Computed values

formula & space group & system & method & remark & formation energy [eV] \\
\hline
LiSn$_2$BiSe$_4$ & P2/m & neutral antisite lithium on the bismuth sublattice (Li$_\text{Bi}$), 32-atom simulation cell, with respect to the elemental phases & rev-vdW-DF2 & doubtful: it includes the strain energy of another functional's geometry & -0.90 \\
MnCo$_2$Sn & P4/mmm & neutral vacancy on the manganese sublattice (V$_\text{Mn}$), 32-atom simulation cell, with respect to the elemental phases & r2SCAN & - & 3.11 \\
Pb7Se3Te4 & Cm & neutral H interstitial, 42-atom cell, from the pure elements & PBEsol & - & 1.44 \\
InGa$_7$Sb$_8$ & Pmm2 & neutral antisite indium on the gallium sublattice (In$_\text{Ga}$) (site 3 of 5), 32-atom simulation cell, with respect to the elemental phases & HSE06 & doubtful: it includes the strain energy of another functional's geometry & 0.17 \\
Sc6Ag5Bi & Immm & neutral Sc vacancy (next to 7 Ag, 1 Bi and 6 Sc), 24-atom cell, from the pure elements & r2SCAN & - & 1.42 \\
cubic antiperovskite Na$_3$TeH & - & neutral vacancy on the hydrogen sublattice (V$_\text{H}$), 40-atom simulation cell, with respect to the elemental phases & HSE06 & doubtful: it includes the strain energy of another functional's geometry & 1.15 \\
Y$_5$Pd$_2$Ag & Fmmm & neutral vacancy on the palladium sublattice (V$_\text{Pd}$), 32-atom simulation cell, with respect to the elemental phases & optB88-vdW & doubtful: it includes the strain energy of another functional's geometry & 2.68 \\
Ni$_2$AgTe$_3$ & P-3m1 & neutral native nickel interstitial (Ni$_\text{i}$), 36-atom simulation cell, with respect to the elemental phases & optB86b-vdW & doubtful: it includes the strain energy of another functional's geometry & -0.04 \\
Ca3Pd2In3Ge & P31m & neutral In vacancy, 27-atom cell, from the pure elements & HSE06 & doubtful: it includes the strain energy of another functional's geometry & 1.32 \\
La$_3$Sb & Pm-3m & neutral nitrogen interstitial defect (N$_\text{i}$), Sb-rich limit, 32-atom supercell & r2SCAN+SOC & doubtful: it includes the strain energy of another functional's geometry & -2.50 \\
SnGe4Si7 & P3m1 & neutral Sn-on-Si antisite (site 5 of 7), 36-atom cell, from the pure elements & r2SCAN & - & 0.25 \\
In$_4$AsSb$_3$ & P-1 & neutral antisite indium on the antimony sublattice (In$_\text{Sb}$) (site 2 of 2), 32-atom simulation cell, with respect to the elemental phases & r2SCAN & - & -0.13 \\
Ta$_2$MoAlN$_2$ & P4/nmm & neutral vacancy on the aluminum sublattice (V$_\text{Al}$), 48-atom simulation cell, with respect to the elemental phases & r2SCAN & doubtful & -0.43 \\
SrLaAs$_2$O$_8$ & I-4 & neutral native strontium interstitial (Sr$_\text{i}$), 24-atom simulation cell, with respect to the elemental phases & HSE06 & doubtful: it includes the strain energy of another functional's geometry & -6.43 \\
InAl2N2P & Cm & neutral N vacancy (site 3 of 4), 36-atom cell, from the pure elements & r2SCAN & - & 3.62 \\
Zr$_3$Pd$_4$Sb$_4$ & P1 & neutral vacancy on the zirconium sublattice (V$_\text{Zr}$) (11-fold site), 33-atom simulation cell, with respect to the elemental phases & PBEsol & - & 2.88 \\
NiCuSn$_2$ & Pmma & neutral vacancy on the nickel sublattice (V$_\text{Ni}$), 32-atom simulation cell, with respect to the elemental phases & r2SCAN & - & 0.34 \\
WMo$_2$VSe$_8$ & Pmm2 & neutral antisite tungsten on the selenium sublattice (W$_\text{Se}$) (next to 2 Mo and 1 V), 24-atom simulation cell, with respect to the elemental phases & rVV10 & - & 3.86 \\
Ag$_9$BS$_6$ & P1 & neutral vacancy on the silver sublattice (V$_\text{Ag}$) (site 9 of 9), 32-atom simulation cell, with respect to the elemental phases & PET-OMat-S+D3(BJ) (machine-learned potential) & - & 0.14 \\
In$_2$Al$_2$N$_3$P & P3m1 & neutral antisite phosphorus on the indium sublattice (P$_\text{In}$) (4-fold site), 32-atom simulation cell, with respect to the elemental phases & r2SCAN+SOC & - & -1.84 \\
AuAsTe$_4$ & C2/m & neutral native gold interstitial (Au$_\text{i}$), 36-atom simulation cell, with respect to the elemental phases & PBEsol & - & 1.36 \\
ScHf$_2$NiCu$_2$Al$_3$ & Amm2 & neutral vacancy on the copper sublattice (V$_\text{Cu}$), 36-atom simulation cell, with respect to the elemental phases & MS-B86bl & doubtful: it includes the strain energy of another functional's geometry & 1.76 \\
Mg$_2$Rh$_2$Zn & P4/mbm & neutral vacancy on the zinc sublattice (V$_\text{Zn}$), 40-atom simulation cell, with respect to the elemental phases & r2SCAN & - & 2.97 \\
Ta7WC4 & Pm & neutral Ta vacancy (site 3 of 7), 24-atom cell, from the pure elements & rMS-RPBEl & doubtful: it includes the strain energy of another functional's geometry & 5.30 \\